DFT results

With DFT (PBEsol), we obtain for SrPbTi2O6 (P4/mmm) a formation enthalpy of -2.81 eV atom⁻¹.
With DFT (PBEsol), we obtain for orthorhombic Fe6CoMn (Pmm2) a DOS within ~0.2 eV of EF of 1.197 states/eV per atom.
With r2SCAN meta-GGA, we obtain for orthorhombic Pt2MoSi3 (Pmc21) (+1% uniaxial strain parallel to [100]) a calculated electronic band gap of 0.00 eV.
With Tersoff (force field), we obtain for trigonal SiGe11 (P3m1) (+1.5% uniaxial strain parallel to [11-20]) an elastic strain energy of 2.249 meV/atom and a uniaxial stress σ (positive in tension) of 2.143 GPa.
Calculations on orthorhombic Mo3TaS8 (Imm2) (+1% uniaxial strain parallel to [001]) with PBE+D3(BJ) yield an elastic strain energy of 1.007 meV/atom and a uniaxial stress σ (positive in tension) of 2.014 GPa.
With DFT (PBEsol), we obtain for cubic W2AgO6 (Fm-3m) a density ρ of 8.316 g/cm^3, an average nearest-neighbor distance ⟨dNN⟩ of 2.014 Å, an a-axis length of 7.700 Å and a mean distance between the silver site and the 12 closest atoms of 2.722 Å.
Calculations on SnSi5C6 (Cm) with revPBE yield a calculated electronic band gap of 1.41 eV.
With PET-MAD-S 1.6 (machine-learned potential), we obtain for trigonal TaCr3CN3 (P3m1) (+0.8% uniaxial strain parallel to [0001]) an average volume per atom of 9.0 Å³/atom.
With PBE+D3(BJ), we obtain for triclinic vanadium(V) oxide (P-1) (+3% (100) biaxial strain) (remark: doubtful) a conduction-band effective mass of 2.78 mₑ.
With PET-OMat-S (machine-learned potential), we obtain for Cu4AgCl5 (Immm) (remark: without LO-TO splitting) a top zone-centre optical mode of 207 cm^-1.
Calculations on tetragonal SnZnO2 (P4mm) with SevenNet-l3i5+D3(BJ) (machine-learned potential) yield an average volume per atom of 16.4 Å³/atom.
Calculations on tetragonal lithium fluoride (I4/mmm) with DFT-LDA yield a lowest optical-branch frequency at the BZ center (negative for an imaginary mode) of 189.6 cm^-1.